CuAu-I ordered InGaAs2 (P-4m2), Si on Ga's site next to a vacancy of As, In and Ga in alternate (001) planes (the real alloy is mostly random), charge 0, Cs symmetry, local vibrational mode: the highest of 3 | HSE06 at r2SCAN's lattice | harmonic vibrational frequency (64-site supercell, single k-point) 323 cm^-1